N on S's site beside a vacancy of S in the same plane in free-standing monolayer 2H-MoS2
functional: rev-vdW-DF2
remark: not checked against measurements
pair binding energy for neutral defects (isolated defects minus complex): 0.09 eV